With LDA, we obtain for ScCN2F [Cmcm] an electron effective mass of 0.51 m0.
With optB88-vdW, we obtain for NaAcPb2Se2S2 [Imm2] an electron effective mass of 0.17 m0.
With PBEsol, we obtain for RbSnSb [P3m1] (remark: doubtful: the gap is so narrow that the bands may be inverted) an electron effective mass of 0.25 m0.
With r2SCAN, we obtain for Fr2LuInI6 [Fm-3m] an electron effective mass of 0.36 m0.
Calculations on ordered Mg0.5Cd0.5SiP2 [I-4] with LMBJ yield an electron effective mass of 0.41 m0.
With r2SCAN+D3(BJ), we obtain for wolframite-type MgMoO4 [P2/c] an electron effective mass of 1.81 m0.
Calculations on GaAlSe3 [R3c] with r2SCAN yield an electron effective mass of 0.08 m0.
With PBEsol, we obtain for GaNbO4 [F-43m] (remark: doubtful) an electron effective mass of 0.89 m0.
With r2SCAN, we obtain for SrCa2Cd3Se6 [C2] an electron effective mass of 0.18 m0.
Calculations on LiBrF6 [R-3m] with PBEsol (remark: doubtful: two programs disagree under PBEsol) yield an electron effective mass of 2.72 m0.
Calculations on BaPb2Br5Cl [Cm] with PBEsol+D3(BJ) yield an electron effective mass of 0.76 m0.
Calculations on ordered Mg0.75Hg0.25O [C2/m] with LDA yield an electron effective mass of 0.25 m0.
Calculations on RbAuS2 [P4/mbm] with WC yield an electron effective mass of 0.65 m0.
Calculations on Sr3Y2Ag2O5Se2 [I4/mmm] with r2SCAN yield an electron effective mass of 0.32 m0.
Calculations on Ag2CuPS4 [I-4] with PBEsol yield an electron effective mass of 0.19 m0.
With mBEEF, we obtain for RbNaCdTe2 [I-4m2] an electron effective mass of 0.21 m0.
With HSE12s, we obtain for CsRbGeF4Br2 [I-4m2] an electron effective mass of 0.55 m0.
With TASK, we obtain for AgMg2GaSe4 [I-42m] an electron effective mass of 0.23 m0.
Calculations on PbGa2Te4 [Cccm] with r2SCAN yield an electron effective mass of 0.28 m0.
With PBEsol, we obtain for ordered Ba0.5Sr0.5CaOTe [P3m1] an electron effective mass of 0.34 m0.
Calculations on Cd6SeS5 [P-62m] with mBJ yield an electron effective mass of 0.17 m0.
Calculations on MgSiAsP [I212121] with AK13 yield an electron effective mass of 0.51 m0.
With r2SCAN-L, we obtain for ordered Sn0.5Ge0.25Si0.25O2 [Cmm2] an electron effective mass of 0.26 m0.
With r2SCAN, we obtain for ordered Mg0.2Cd0.8Se [I-4] an electron effective mass of 0.13 m0.